First-principles data

compound & case & method & remark & Bader charge of the reacting Si atom at the transition state [e] & Bader charge of the reacting O atom at the transition state [e] & Bader charge of the reacting Br atom at the transition state [e] & Bader charge of the reacting H atom at the transition state [e] \\
\hline
amorphous SiO$_{2}$ surface with a coverage of 4.1 OH/nm² & etch step (*O)2SiF2 + HBr(g) → (*O)SiBrF2 + *OH (HBr breaking the Si-O back bond; once the site has reacted with 1 HF), at the Si that starts bonded to F at 1.57, F at 1.58, O at 1.60 and O at 1.61 Å, whose 1.61 Å bond breaks, 1.45 nm² cell & r2SCAN+rVV10 & one patch of a glass that a learned potential made; one site of one small amorphous model; the surface is metastable, as it has a lower form; charges from the smooth valence density & 3.22 & -1.56 & -0.63 & 0.62 \\